{"formula": "CuAl7", "sg": "Cmmm", "xc": "DFT-PBE", "atomic volume [A^3/atom]": 15.8}